Computed values

Calculations on tetragonal CGa$_{2}$Mn$_{2}$Y (P4/mmm) with SCAN+rVV10 yield a density of states within about 0.2 eV of the Fermi level of 0.347 states/eV per atom, a spin polarisation near the Fermi level of 28.90 % and a largest spin moment on one atom of 2.984 μB.
With PBEsol, we obtain for cubic Al$_{4}$SrY (F$\bar{4}$3m) (+1% biaxial strain in the (110) plane, other dimensions held) a lowest optical phonon at the zone centre (negative if imaginary) of 134.7 cm⁻¹.
With SevenNet-l3i5 (machine-learned potential), we obtain for tetragonal Al$_{3}$NiRu$_{2}$ (P4/mmm) (remark: without LO-TO splitting) a top optical phonon of 360 cm-1.
With MS-PBEl, we obtain for monoclinic CS$_{2}$SeY$_{4}$ (P2/m) a density of states within about 0.2 eV of the Fermi level of 0.280 states/eV per atom.
With r²SCAN, we obtain for Ba3SrTa2O9 (P-3m1) (+2.4% biaxial strain in the (10-10) plane, other dimensions held) a lowest optical phonon at the zone centre (negative if imaginary) of -78.72 cm⁻¹.
Calculations on orthorhombic MoTaW$_{6}$ (Cmmm) with BLYP yield a calculated band gap of 0.00 eV.
With r²SCAN, we obtain for tetragonal OSeZn$_{2}$ (I$\bar{4}$2d) a calculated smallest direct gap of 1.152 eV.
Calculations on cubic BiCo$_{4}$Mn$_{4}$Sb$_{3}$ (P$\bar{4}$3m) with PBEsol yield a bulk modulus of 133 GPa.
With PBEsol, we obtain for MgYCu2 (Fm-3m) (remark: doubtful: two programs disagree under PBEsol) a phonon-limited resistivity at 300 K of 25.6 μΩ cm.
With PBEsol, we obtain for cubic AlLa$_{3}$S (Pm$\bar{3}$m) a lowest optical phonon at the zone centre (negative if imaginary) of 38.47 cm⁻¹.
Calculations on CaCdBr2 (R-3m) with r²SCAN (remark: doubtful: two programs disagree under PBEsol) yield a volume of 42.0 Å³/atom.
With PBEsol, we obtain for tetragonal Al$_{6}$NbV (P4/mmm) a volume of 15.0 Å³/atom.
With HSE06, we obtain for monoclinic CsH$_{4}$N$_{2}$Rb (Pm) a calculated smallest direct gap of 3.310 eV.
Calculations on monoclinic C$_{2}$NaSe$_{2}$ (C2/m) with AM05 yield a lowest optical phonon at the zone centre (negative if imaginary) of 40.52 cm⁻¹.
With PBEsol, we obtain for AuAlSe2 (R-3m) a lowest optical phonon at the zone centre (negative if imaginary) of 62.29 cm⁻¹, a mean electronic relative permittivity of 8.797, a long-wavelength refractive index (mean over directions) of 2.966 and a birefringence (extraordinary less ordinary index) of 0.521.
With PBEsol, we obtain for tetragonal Cs$_{2}$SiTe$_{4}$Zn (I$\bar{4}$2m) a calculated band gap of 1.05 eV.
With HSE06, we obtain for tetragonal BaGa$_{2}$O$_{4}$ (I4$_{1}$/a) an elastic constant C13 of 103.3 GPa, an elastic constant C33 of 257.6 GPa, an elastic constant C44 of 18.68 GPa, a Poisson's ratio (Hill average) of 0.393, a longitudinal speed of sound in a polycrystal of 4.956 km/s and a transverse speed of sound in a polycrystal of 2.085 km/s.
With PBEsol, we obtain for TaW3N4 (Cmm2) a calculated band gap of 0.00 eV.
Calculations on monoclinic Ag$_{2}$Ga$_{3}$LiO$_{6}$ (C2/m) with SevenNet-l3i5 (machine-learned potential) yield an energy of formation of -1.41 eV/atom.
Calculations on trigonal Ag$_{2}$As$_{2}$CaLa (P$\bar{3}$m1) with r2SCAN+SOC yield a volume of 23.2 Å³/atom.
Calculations on monoclinic CdCu$_{2}$SSnTe$_{3}$ (Cm) with r2SCAN+D3(BJ) yield an energy of formation of -0.30 eV/atom.
With HSE06, we obtain for monoclinic MoSe$_{3}$ (P2$_{1}$/c) a density of states within about 0.4 eV of the Fermi level of 0.281 states/eV per atom.
Calculations on tetragonal Hf$_{2}$Lu$_{2}$O$_{5}$Se$_{2}$ (I4/mmm) with r²SCAN (remark: without LO-TO splitting) yield a top optical phonon of 857 cm-1.
Calculations on rhombohedral Br$_{6}$HfHg (R$\bar{3}$) with r2SCAN0 yield a calculated smallest direct gap of 3.476 eV.
With PBEsol, we obtain for cubic LaS$_{4}$Sc$_{3}$ (Pm$\bar{3}$m) (+0.75% biaxial strain in the (001) plane) (remark: without LO-TO splitting) a top optical phonon of 389 cm-1.
Calculations on trigonal Cu$_{3}$In$_{2}$Ni (P$\bar{3}$m1) (+2.4% biaxial strain in the (10-10) plane) with PBEsol yield a lowest optical phonon at the zone centre (negative if imaginary) of 74.50 cm⁻¹.
Calculations on rhombohedral CGeSi$_{6}$ (R3m) with GFN1-xTB (tight binding) yield a volume of 19.9 Å³/atom.
With PBEsol, we obtain for monoclinic S$_{2}$SeSi$_{2}$ (Cc) (on the lattice of Ge2SeS2) (remark: without LO-TO splitting) a top optical phonon of 550 cm-1.
With PBEsol, we obtain for YHfSb (P4/nmm) an energy of formation of -0.81 eV/atom.
With MACE-MPA-0 (machine-learned potential), we obtain for tetragonal CaNNbO$_{2}$ (P4mm) an energy of formation of -2.26 eV/atom.
Calculations on rhombohedral AlBa$_{2}$Cu (R3m) with PET-OMat-S (machine-learned potential) (remark: without LO-TO splitting) yield a top optical phonon of 207 cm-1.
Calculations on monoclinic AlBGaInP$_{4}$ (Pm) with r²SCAN yield a volume of 19.3 Å³/atom.